DFT results

- zinc-blende BN, Cl incorporated on the N sublattice (ClN): HSE zero phonon line (hole capture at charge +1) 4.51 eV, relaxation energy (hole capture at charge +1) 1.01 eV, mean phonon energy (hole capture at charge +1) 107 meV, lower bound on the Huang Rhys factor (hole capture at charge +1) 9.4, classical barrier to nonradiative capture (hole capture at charge +1) 3.05 eV, emission peak if radiative (hole capture at charge +1) 3.50 eV
- rutile TiO2 (P42/mnm), S on O's site: r2SCAN with HSE06 band edges (remark: an unsure finite-size correction) zero phonon line (hole capture at charge +5) 2.64 eV, relaxation energy (hole capture at charge +5) 2.03 eV, mean phonon energy (hole capture at charge +5) 42 meV, lower bound on the Huang Rhys factor (hole capture at charge +5) 47.9, classical barrier to nonradiative capture (hole capture at charge +5) 0.05 eV
- hexagonal MoTe₂, Y incorporated on the Mo sublattice (YMo): HSE (remark: the carriers may be the host's own; not checked against measurements) zero phonon line (electron capture at charge 0) 0.80 eV, relaxation energy (electron capture at charge 0) 0.04 eV, emission peak if radiative (electron capture at charge 0) 0.76 eV, emission width at 300 K (electron capture at charge 0) 0.11 eV
- ordered Hf₀.₅Zr₀.₅O₂ (Cmmm), C incorporated on the Hf sublattice (CHf): r2SCAN with HSE06 band edges (remark: the carriers may be the host's own; a charge may not be stable) zero phonon line (electron capture at charge +4) 4.31 eV, relaxation energy (electron capture at charge +4) 2.80 eV, mean phonon energy (electron capture at charge +4) 71 meV, lower bound on the Huang Rhys factor (electron capture at charge +4) 39.5, classical barrier to nonradiative capture (electron capture at charge +4) 0.20 eV, emission width at 300 K (electron capture at charge +4) 1.12 eV